Computed values

DD-RSH-CAM gives a Ru-on-Al substitution in Al7GaN8 (Cm) (chemically ordered alloy, 4b site, 4 N neighbors, mean bond length 1.89 Å) (remark: less sure for a partly filled d or f shell) a (+2/+3) thermodynamic transition level above the valence band edge of 0.37 eV, a (+2/+3) thermodynamic transition level below the conduction band edge of 5.61 eV, a (+1/+2) thermodynamic transition level above the valence band edge of 1.17 eV, a (+1/+2) thermodynamic transition level below the conduction band edge of 4.82 eV, a (0/+1) thermodynamic transition level above the valence band edge of 3.15 eV and a (0/+1) thermodynamic transition level below the conduction band edge of 2.84 eV.

HSE06 gives a silicon dangling bond with two O back-bonds and one Si back-bond near the SiO2/Si(001) interface (model no. 2) (0.9 Å into the amorphous SiO2 from interface 1, total charge 0, reaction: Si-H → bare Si + H in a nearby bond) (remark: one path at one site in one model; more than one step, with one saddle converged; this method missed its lab check) a forward energy barrier of 3.05 eV and a reverse reaction barrier of 0.40 eV.

ωB97X-D3(BJ) predicts that gaseous Mo(C2H4)⁻ (quartet, anion of: (ethylene)molybdenum) (remark: a ground state's spin is unsure) has a r(Mo-C) (center to ligand) of 2.124 Å.

DD-r2SCAN predicts that the C–O complex (C_i–O_i) in 4H-carborundum (most favourable atomic arrangement for each defect charge) (remark: not checked against measurements) has a (+1/+2) thermodynamic transition level above the valence band edge of 1.19 eV, a pressure coefficient of ε(+2/+1) − EV of 4 meV/GPa and a pressure coefficient of the energy separation from the (+2/+1) level up to the CBM of -1 meV/GPa.

harmonic transition-state theory on optB88-vdW//rev-vdW-DF2 gives the reaction Hf(N(CH3)2)N* → HfN* + N(CH3)2* on Hf/N-terminated HfN(100) (remark: the same calculation in rev-vdW-DF2 missed its lab check on barriers; the program warned about an electronic state) a 200 °C forward rate constant, log10(k/s⁻¹) of 3.6, a 300 °C forward rate constant, log10(k/s⁻¹) of 5.2, a 400 °C forward rate constant, log10(k/s⁻¹) of 6.3 and a 300 °C reverse rate constant per site at unit coverages, log10(k/s⁻¹) of 8.2.

PBEsol ΔSCF on HSE06 geometries gives the mean line of the regular O atoms inside the amorphous HfO2 in a stack of amorphous HfO2/amorphous In2O3 heterostructure (remark: one small model of the interface; includes this model's interface dipole) an O 1s peak position (binding energy, amorphous In2O3 VBM at zero, calibrated to one experimental peak) of 528.74 eV.

optB88-vdW//rev-vdW-DF2 gives CH3CHCH2 adsorbed on Si-terminated tetragonal MoSi2(112) (remark: the same calculation in rev-vdW-DF2 missed its lab check) an adsorbate binding energy (negative = attractive) of -1.26 eV and a formation energy with CH4(g) and H2(g) as reference states of 1.54 eV.

r2SCAN+rVV10 predicts that the reaction SiMe3* → SiMe2* + Me* (further dissociation; following SiMe3(NMe2) → SiMe3* + NMe2*; the grafted Si is bonded to three Mo of the surface) on Mo(110) clean surface (1.12 nm² supercell) (remark: not checked against measurements) has an Ea of 0.50 eV and an activation energy of the reverse reaction of 0.43 eV.

PBE0-D3(BJ)/SMD//B3LYP-D4 predicts that the aqueous cleavage of the Si-O bond of Si((CH2)3NH2)(OH)2-OSiH3 (a cluster model of a low-k film or a silane's monolayer) by OH⁻ (1 M etchant, 3 more waters treated explicitly, associative channel) (remark: this method missed its lab check) has a Δ‡G at 25 °C (greatest increase from the reactants or any preceding local minimum) of 69.5 kJ mol⁻¹ and a base-10 logarithm of the per-bond Eyring rate in s⁻¹ at 25 °C and an etchant concentration of 1 mol L⁻¹ of 0.6.

ωB97M-V//ωB97X-D3(BJ) gives the fragmentation of gaseous ICl⁺ to I⁺ and neutral Cl (remark: not checked against measurements) a 0 K dissociation energy of 2.41 eV.

transition-state theory on rev-vdW-DF2//r2SCAN+rVV10 predicts that the reaction Ta(NMe2)5 → Ta(NMe2)4* + NMe2* (Ta(NMe2)5 = pentakis(dimethylamido)tantalum) at a full inhibitor layer of butanethiol (bound by BuSH → C4H9* + S* + ½ H2; 2.7 per nm²), less one molecule per cell, on clean W(110) surface (surface cell area 1.48 nm², p = 10 Pa) (remark: not checked against measurements; a product has no bond to the surface, and might desorb; from a constrained structure, not a true saddle; the inhibitors move aside, over an unknown barrier; with estimated vibrations) has a log10 of the reverse rate constant in s⁻¹ at 250 °C of 4.9.

r²SCAN gives an extra Li atom in amorphous SiO2 of ordinary density, built by bond switching (charge +1, mean over cells' lowest sites) (remark: the glass is a bond-switching model) a Bader partial charge of lithium of 0.93 e and a total spin moment of the cell of 0 μ_B.

r2SCAN+rVV10 gives the band of the Hf-N stretch of N bonded to two C and Hf (mixed with the torsion of CH3 bonded to N; one mode per cell) at the reacting site after the step N-H* + HfCp(NMe2)3 → N-Hf(C5H5)(NMe2)2* + HNMe2 on β-Si3N4(0001) surface terminated with 6.0 NH2 and 6.0 NH per nm² (1.5 nm² surface cell) (remark: the product may have lower forms) a mean length of the bonds involved in the stretch of 2.073 Å and a Cartesian interatomic force constant along the bond of 14.3 eV/Å².

scalar-relativistic PBE0 predicts that the C–Ru pair (neutral atoms, isolated) (lowest electronic state found, relative to the separated-atom limit) (remark: not checked against measurements) has a V(r = 1 Å) of 25.03 eV, a V(r = 1.1 Å) of 10.53 eV, a V(r = 1.2 Å) of 2.296 eV, a V(r = 1.3 Å) of -2.302 eV and a V(r = 1.4 Å) of -4.698 eV.

optB88-vdW//rev-vdW-DF2 predicts that the elementary step CCCC* → CCC* + C* on IrAl(110) with mixed Al/Ir termination (remark: not checked against measurements) has a ΔE_rxn (species adsorbed separately) of 0.82 eV.

rev-vdW-DF2 predicts that solid Ga(C11H24N3)3 (C11H24N3 has SMILES CCN(CC)C(=NC(C)C)[N-]C(C)C) (hypothetical molecular crystal, C2/c, primitive cell containing 2 f.u., structure prototype: the In analog) has an average length of the Ga–N bonds of 2.117 Å, a shortest intermolecular hydrogen–hydrogen contact distance of 2.13 Å, a shortest intermolecular C···H distance of 2.83 Å and a shortest intermolecular carbon–carbon contact distance of 3.76 Å.

rev-vdW-DF2 predicts that adsorbed Al(CH3) on Ni(111) (remark: this method missed its lab check) has a formation energy, ΔE_form, using solid Al, CH4 gas and H2 gas as references of -0.95 eV.

rev-vdW-DF2 gives SiH3Cl/RuAl(110), clean surface (coverage 1.00 per nm², reacted: split into SiH (on Ru), 2 × H (on Ru) and Cl (on Al and Ru), 2 Si-H and 1 Si-Cl bonds opened) (remark: the same calculation in r2SCAN+rVV10 missed its lab check; other products may be lower) a reactive chemisorption energy, gas-phase reference (negative = exothermic) of -3.75 eV.

ωB97M-V//r2SCAN+rVV10 predicts that the reaction O-Si(nPr)(OMe)2* + H2O + H2O → O-Si(nPr)(OH)(OMe)* + MeOH + H2O (co-reactant's ligand exchange; following O-H* + Si(nPr)(OMe)3 → O-Si(nPr)(OMe)2* + MeOH; the grafted Si is bonded to one O of the surface) on α-cristobalite SiO2(101) with 4.9 single Si-OH groups per nm² (1.63 nm² supercell) (remark: not checked against measurements) has an E_coads of both molecules before reaction, negative = bound of -1.12 eV, an energy of reaction between isolated reactants and isolated products of 0.09 eV, a reaction energy at the most stable site found, from separated reactants to separated products of -0.02 eV, a ΔE_rxn from the separated reactants to the adsorbed products, prior to desorption of -0.93 eV and a total desorption energy for the two gaseous byproducts of 1.02 eV.

B2GP-PLYP-D3(BJ)//ωB97X-D3(BJ) predicts that the gas-phase dissociative ionization e⁻ + Ir(Me-amd)(C2H4) → Ir(Me-amd)⁺ + C2H4 + 2 e⁻ (Me-amd: N,N'-dimethylacetamidinato) (remark: not checked against measurements) has an Eth (thermochemical, 0 K) of 8.75 eV.

transition-state theory on r2SCAN+rVV10 gives tetrakis(dimethylamido)hafnium adsorbed on non-crystalline InGaZnO4 with 6.9 surface OH groups per square nanometer (surface cell area 1.16 nm², p = 10 Pa) (remark: not checked against measurements; a lower, reacted state exists; one patch of a glass that a learned potential made; the slab has a lower form) a log10 of the equilibrium fractional coverage by the intact molecule at 250 °C, ignoring reactions of 0.0.

LAK on r2SCAN geometries gives an In atom (bonded to 6 O; 2.66 Å from the defect) at an O vacancy holding two H (charge +2; as one H on metal and a hydroxyl; the missing O was bonded to 3 In; nearest metals In at 1.8 Å, In at 2.3 Å, In at 2.3 Å, In at 3.2 Å and In at 3.6 Å) in amorphous In-Ga-Zn-O (In:Ga:Zn = 10:1:1) (remark: such values missed their lab check, which had only other elements; a learned potential made the glass) an indium-115 quadrupolar coupling C_Q of 153 MHz.

harmonic transition-state theory on optB88-vdW//rev-vdW-DF2 predicts that Ru(cyclo-CCH2CH2CHCHCH2CH2CH)(CO)3* → Ru(CO)3* + cyclo-CCH2CH2CHCHCH2CH2CH* on Ru(0001) (remark: the same calculation in rev-vdW-DF2 missed its lab check on barriers; a ligand is bound by another atom than usual; the saddle is mainly another motion than the bond's breaking) has a 200 °C forward rate constant, log10(k/s⁻¹) of 11.9, a 300 °C forward rate constant, log10(k/s⁻¹) of 12.0 and a 400 °C forward rate constant, log10(k/s⁻¹) of 12.0.

ωB97M-V//ωB97X-D3(BJ) gives dissociative electron attachment to gas-phase SiCl2(AsH3) yielding rearranged SiCl(AsH3)⁻ and Cl (remark: not checked against measurements) an Eth (thermochemical, 0 K) of 1.08 eV.